Calculated properties

crystal  symmetry  case  functional  nearest-neighbour distance dNN of Er (neighbour: As), charge 0 [Å]  displacement of Er from the lattice site in charge state 0 [Å]
luzonite Ga0.75Al0.25As  No. 215  Er-for-Ga substitution, an ordered alloy  DD-RSH-CAM  2.72  0.05